Computed values

Q: What does LAK on r²SCAN geometries give for an O atom (bonded to 2 In and 2 Zn; 2.98 Å from the defect) at an O vacancy with one H 2.0 Å away (charge -1; as H on metal; the missing O was bonded to 3 In and 1 Zn; the metals nearest to the vacant site are Zn at 1.5 Å, In at 2.0 Å, In at 2.3 Å, In at 2.8 Å and In at 3.0 Å) in amorphous InZnO_x (In/Zn = 1/1) (remark: such values missed their lab check; a learned potential made the glass; it may ionize in a larger cell; metals trap two of the electrons, and in HSE06 such forms are almost never as stable as charge +1)?
A: The ¹⁷O quadrupolar coupling constant C_Q is 1.97 MHz.

Task: estimate the HSE06 on r²SCAN geometries result for an O atom (bonded to 3 Ga at 1.80 to 1.93 Å) in amorphous Ga-Zn oxide (Ga:Zn = 5:1) (defect-free, quenched sample 7) (remark: such values missed their lab check; a learned potential made the glass).
Answer: ¹⁷O quadrupolar coupling constant C_Q 5.75 MHz

Q: What does r2SCAN meta-GGA give for an O atom (bonded to 2 In and 1 Ga; 3.81 Å from the defect) at interstitial H (charge -1; as H on metal; nearest metals In at 1.8 Å, In at 2.1 Å, In at 3.1 Å, Ga at 3.3 Å and Ga at 3.3 Å) in amorphous InGaO_x (In/Ga = 1/1) (remark: such values missed their lab check; a learned potential made the glass; usually not the lowest form at this charge; includes a lasting rearrangement of the glass)?
A: The ¹⁷O quadrupolar coupling constant C_Q is 5.39 MHz and the asymmetry ηQ of the quadrupole coupling tensor is 0.23.

Q: What does LAK on r²SCAN geometries give for an O atom (bonded to 2 In and 2 Zn; 2.52 Å from the defect) at an O vacancy holding one H (charge -1; as H on metal; the missing O was bonded to 1 In, 1 Ga and 2 Zn; nearest metals Ga at 1.8 Å, Zn at 2.1 Å, In at 2.4 Å, Zn at 2.7 Å and Ga at 3.2 Å) in amorphous phase of In-Ga-Zn-O with 3:2:1 cation stoichiometry (remark: such values missed their lab check; a learned potential made the glass; it may ionize in a larger cell; metals trap two of the electrons, and in HSE06 such forms are almost never as stable as charge +1)?
A: The ¹⁷O quadrupolar coupling constant C_Q is 1.59 MHz.